formula, space group, case, method, DOS within ~0.2 eV of EF [states/eV per atom]
TiAl, I41/amd, "(001) surface, 8.7 Å film", PBEsol, 0.922